Simulation summary

optPBE-vdW run on YClBr₂ [#12], freestanding sheet, 3 layers finished: conduction band minimum below the vacuum level = 3.68 eV